| compound | space group | method | energy of mixing from Ti2Mg and Ti2Cd in the I4/mmm structure [meV/atom] |
|---|---|---|---|
| Ti4MgCd | Cmmm | MS-B86bl | -36.62 |